BiAlO3, film with its surfaces parallel to the (100) planes, ~8 Å thick, indexed on the ordered crystal's axes, outermost Bi replaced by La | HSE06 | computed bandgap 3.91 eV